According to r²SCAN+rVV10, a neutral Si vacancy (site 3 of 4) in Sn2Si4C3Ge3 (Pm) (24-atom cell) has a N(E) within ~0.4 eV of E_F of 0.230 states/eV per atom.